trimethyl(pyrrolidino)silane adsorbed on amorphous SiO2 with 2.1 OSiMe3 and 2.1 OH per nm², molecular adsorption, coverage 0.69 nm⁻² / r2SCAN+rVV10 (remark: one small patch, and a learned potential made the glass; the surface is metastable, as it has a lower form) / closest nonbonded contact between adsorbate H and surface O: 2.44 Å